DFT results

Compound & Symmetry & System & Method & Outward shift δz of outer Zn atoms with respect to mid-slab [Å] \\
\hline
Hg4ZnTe5 & R3m & (11-20) surface, ending in Hg4ZnTe5 over Hg4ZnTe5 & r2SCAN+rVV10 & -0.78 \\